Simulation summary

V_O with added H near the a-La<sub>2</sub>O<sub>3</sub>/a-SiO<sub>2</sub> interface, 6.1 Å into the amorphous La2O3 from interface 1
functional: r2SCAN
remark: one site in one model; shallow levels aren't counted; the passivant doesn't stay bonded at the defect; includes a wider rearrangement of the stack; its depth differs with its charge
stable charge state q at E<sub>F</sub> = E<sub>V</sub> (amorphous La<sub>2</sub>O<sub>3</sub>): 3 e
charge state of lowest formation energy at the conduction band minimum of amorphous La<sub>2</sub>O<sub>3</sub>: 1 e

m-zirconium oxide, Ca<sub>Zr</sub> defect, charge -1, spin 1/2, about C1 symmetry, nucleus: O with 3 Zr at 2.05 to 2.22 Å, 2.68 Å from the atom with the most spin
functional: DD-PBE0 on HSE06 geometries
remark: this charge is never the stable one
Fermi contact hyperfine coupling a<sub>iso</sub> of ¹⁷O: -11.4 MHz
¹⁷O dipolar hyperfine coupling T (A∥ = a<sub>iso</sub> + 2T): -10.7 MHz
¹⁷O quadrupole coupling constant: -1.56 MHz
net spin within the atom's Voronoi cell: 0.062 electrons

beta-gallia in C2/m, Fe<sub>Ga</sub>-Zn<sub>Ga</sub> complex, charge 0, spin 2, on the Ga site with 4 O at a mean 1.84 Å and the Ga site with 6 O at a mean 2.00 Å, about C1 symmetry, nucleus: O with 2 Ga at 1.85 to 1.86 Å and 1 Fe at 1.92 Å, 1.92 Å from the atom with the most spin
functional: HSE06
p-orbital spin population in the atom's PAW sphere: 0.052 electrons

bare Co(0001) slab, surface Co atom (bonded to 9 Co, and to Cl of the adsorbate; level with the adsorbate-free surface's top heavy atom; one of 3 alike) beside the adsorbed product of the step WCl5 → WCl4* + Cl*, coverage 1.19 per nm²
functional: r²SCAN ΔSCF on r²SCAN+rVV10 geometries
remark: its lab check passed, but had no case like this; the program warned about the relaxation's electronic state; the product may have lower forms; about the mean of a spin-split line
Co 2p3/2 relative binding energy (substrate line set to zero): -0.17 eV
Co 2p3/2 CLS in the initial-state approximation, relative to the substrate peak: -0.12 eV
screening component of the substrate-referenced cobalt 2p3/2 binding-energy shift: -0.05 eV

α-cristobalite SiO<sub>2</sub>(101) at a single-silanol coverage of 4.9 groups/nm², etch step (*NH)(*O)2SiF + HCl(g) → (*NH)(*O)SiClF + *OH (HCl breaking the Si-O back bond; NH in place of one of the site's O neighbours), 1.63 nm² cell
functional: r²SCAN+rVV10
remark: charges from the smooth valence density
QTAIM charge of the reacting O atom in the transition state: -1.53 e
QTAIM charge of the reacting Si atom in the transition state: 3.16 e
QTAIM charge of the reacting Cl atom in the transition state: -0.74 e
QTAIM charge of the reacting H atom in the transition state: 0.67 e

polar Pca2₁ ZrO<sub>2</sub> containing Eu on 6.25% of cation sites together with compensating O-site vacancies on 1.56% of O sites, stress-free, one quasi-random Zr30Eu2O63 cell, uniform polarization reversal with oxygen crossing the cation planes, through Pbcm
functional: r2SCAN
remark: the same calculation in r2SCAN+rVV10 missed its lab check; real films switch at far lower fields
ideal coercive field from the steepest point of the switching energy profile, forward: 16.1 MV/cm
intrinsic coercive field for backward switching, from the steepest slope of the energy path: 14.5 MV/cm

thermal ALD of Ni on Ni(111) from Ni(CH2CHCH2)Cp, then H2O, doses: 10 Pa for 2 s then 100 Pa for 10 s, with 5 s purges
functional: a mean-field microkinetic model on r²SCAN+rVV10//rev-vdW-DF2 (worse than guessing on published processes)
remark: this model missed its lab check; the model has no sink for the precursor's carbon, so any that stays limits growth
T<sub>low</sub> of the atomic layer deposition window, scanned from 50 to 400 °C: 350 °C

bare Ta(110), ordered monolayer of the phosphonic acid C2H7O3P (R-PO(OH)2 → RPO3H* + ½ H2, R = ethyl), 4.35 molecules per nm², 1 per cell
functional: optB88-vdW on rev-vdW-DF2 geometries
remark: this kind of calculation missed its lab check; such changes were mostly too negative; noisy by about 0.05 eV
work-function modification Δϕ due to the coating: -2.53 eV

Ti_6/m-HfO<sub>2</sub>(-111) (clean surface), unreacted with the surface
functional: HSE06+D3(BJ)//r²SCAN+rVV10
remark: the same calculation in r2SCAN+rVV10 missed its lab check; rests on an intact structure that is metastable against reacting with the surface; the flat form isn't level
heaped or upright minus flat-lying energy difference: -0.65 eV

AlGa<sub>3</sub>P<sub>4</sub> in P-43m, Cd<sub>Al</sub> defect, an ordered alloy
functional: r2SCAN
unpaired-spin count for q = 0: 1
unpaired-spin count for q = -1: 0.0
local magnetic moment on the Cd atom in charge state 0, within its PAW sphere: 0.04 μ_B

gas-phase dissociative ionization e⁻ + Co(acac)(C4H6) → Co(C4H6)⁺ + acac + 2 e⁻, acac: acetylacetonato, ligand: butadiene
functional: B2GP-PLYP-D3(BJ)//ωB97X-D3(BJ)
remark: not checked against measurements
E<sub>th</sub> (thermochemical, 0 K): 10.21 eV

HF-mediated Si–O bond scission in aqueous Si(OH)<sub>3</sub>-OGa(OH)<sub>2</sub>(H<sub>2</sub>O) (a molecular model of gallium silicate), 3 further explicit waters, etchant at 1 mol/L, associative path
functional: PBE0-D3(BJ)/SMD//B3LYP-D4
remark: this method missed its lab check; includes the metal's uptake of water; the metal may hold too few waters; forms with a further bridge, which can be much lower, were left out
reactant-complex free energy at 25 °C, referenced to the free reactants: -2.3 kJ/mol

MoS2, recoiling Mo atom, 2H polytype, bonded to 6 S, 150-atom cell at 0 K, at r2SCAN+rVV10's lattice, kicked along [0.69 0.31 -1 -0.51], 31° from pointing at a bonded neighbour, on a line that passes 1.2 Å from the S atom 2.1 Å ahead, one trajectory after a recoil of 22.6 eV
functional: r²SCAN molecular dynamics
PE at 764.12 fs, referenced to the perfect lattice: 11.88 eV

5-layer stack of BN in Ab Bc Ca Ab Ca stacking, sites lettered from the bottom, anions in capitals
functional: rev-vdW-DF2
remark: not checked against measurements; this method probably binds layers somewhat too strongly
interlayer binding energy per interface: 21.30 meV/Å²

amorphous In-Ga-Zn-O (In:Ga:Zn = 1:3:6), O atom (bonded to 1 In and 2 Zn at 1.84 to 2.05 Å), defect-free, quenched sample 8
functional: r²SCAN with semicore states
remark: such values missed their lab check; a learned potential made the glass
C_Q(¹⁷O): 5.15 MHz

Zn diffusion along the coincident-site Mo(110)/Si<sub>3</sub>N<sub>4</sub>(0001) heterointerface (β-Si<sub>3</sub>N<sub>4</sub>), matched at 15:2 surface cells, rotated by 19.5°, Si3N4 strained by 3.6% and 1.5%
functional: RPBE
remark: the same calculation in r2SCAN missed its lab check; an idealized interface
energy of substitutional Zn relative to the lowest-energy Zn configuration there: 0.00 eV
energy of the Zn_Mo–V_Mo pair relative to the most stable Zn state there: 0.76 eV
energy difference between the Zn interstitial or interstitialcy and the most stable state of Zn there: 0.68 eV